Computed values

## HfTi4MoN6 (C2/m), neutral N vacancy (next to 2 Hf and 4 Ti), 36-atom cell
r²SCAN results
average outward displacement of the defect's nearest neighbors: 0.054 Å
largest host-atom relaxation distance: 0.107 Å

## Ir3Ni (P-6m2), neutral Ni(Ir) (next to 9 Ir and 3 Ni), periodic cell with 36 atoms
r²SCAN results
average outward displacement of the defect's nearest neighbors: -0.015 Å
largest host-atom relaxation distance: 0.031 Å

## Rb3NbSeTe3 (R3m), neutral V(Nb), periodic cell with 32 atoms
r²SCAN results
average outward displacement of the defect's nearest neighbors: -0.539 Å
largest host-atom relaxation distance: 2.447 Å

## Ti3AlC (Cmcm), neutral V(Ti) (15-fold site), periodic cell with 30 atoms
r²SCAN results
average outward displacement of the defect's nearest neighbors: 0.043 Å
largest host-atom relaxation distance: 0.104 Å

## Y2AgAl8 (P4/mmm), neutral Ag(Al) (site 3 of 3), periodic cell with 33 atoms
r²SCAN results
average outward displacement of the defect's nearest neighbors: 0.006 Å
largest host-atom relaxation distance: 0.104 Å

## UNi2Al3 (Cmmm), neutral V(Al) (site 2 of 2), periodic cell with 36 atoms
PBEsol results
average outward displacement of the defect's nearest neighbors: -0.147 Å
largest host-atom relaxation distance: 0.356 Å

## TiNb3C3 (R3m), neutral V(C) (site 2 of 3), periodic cell with 28 atoms
r²SCAN results
average outward displacement of the defect's nearest neighbors: 0.052 Å
largest host-atom relaxation distance: 0.075 Å

## Co3AlSi5 (P-1), neutral Al-on-Si antisite (site 2 of 3), 36-atom cell
r²SCAN results
average outward displacement of the defect's nearest neighbors: 0.068 Å
largest host-atom relaxation distance: 0.083 Å

## Mg3Zr2Ga3 (Pmmm), neutral Mg vacancy (site 2 of 3), 32-atom cell
r²SCAN results
average outward displacement of the defect's nearest neighbors: -0.062 Å
largest host-atom relaxation distance: 0.095 Å

## MgZn3S2Se2 (Pm), neutral Mg(Zn) (site 3 of 3), periodic cell with 32 atoms
r²SCAN results
average outward displacement of the defect's nearest neighbors: 0.078 Å
largest host-atom relaxation distance: 0.090 Å

## Ti6RuCu5 (P4mm), neutral Ti(Ru), periodic cell with 48 atoms
r²SCAN results
average outward displacement of the defect's nearest neighbors: 0.035 Å
largest host-atom relaxation distance: 0.088 Å

## ScTl2BiSe4 (P2/m), neutral Bi vacancy, 32-atom cell
r²SCAN results
average outward displacement of the defect's nearest neighbors: 0.062 Å
largest host-atom relaxation distance: 0.346 Å

## ZrTi2SnSe8 (C2/m), neutral Sn(Ti), periodic cell with 36 atoms
r2SCAN+D3(BJ) results
average outward displacement of the defect's nearest neighbors: 0.118 Å
largest host-atom relaxation distance: 0.151 Å

## InGa3PAs3 (Pmm2), neutral V(Ga) (next to 4 As), periodic cell with 32 atoms
r²SCAN results
average outward displacement of the defect's nearest neighbors: -0.223 Å
largest host-atom relaxation distance: 0.380 Å

## NiAgAl3 (P3m1), neutral V(Ag), periodic cell with 45 atoms
r²SCAN results
average outward displacement of the defect's nearest neighbors: -0.110 Å
largest host-atom relaxation distance: 0.186 Å

## LaFe (P6_3/mmc), neutral V(La), periodic cell with 32 atoms
PBEsol results
average outward displacement of the defect's nearest neighbors: -0.067 Å
largest host-atom relaxation distance: 0.096 Å